Simulation summary

With DFT (r2SCAN), we obtain for a neutral Hf-on-Zn antisite in HfNi2ZnAl4 [I4/mmm] (32-atom cell, from the pure elements) a formation energy E_f of 0.44 eV.
With hybrid DFT (HSE06), we obtain for a neutral Pd-on-Ti antisite (6-fold site) in Ti10PdSb5 [C2] (32-atom cell, from the pure elements) (remark: doubtful: it includes the strain energy of another functional's geometry) a formation energy E_f of 0.44 eV.